First-principles data

BaCo₂N₂ (I4/mcm), point defect O_N, 1 out of 12; GGA-PBEsol; electronic DOS in a window of about ±0.4 eV centered on the Fermi energy: 0.353 states/eV per atom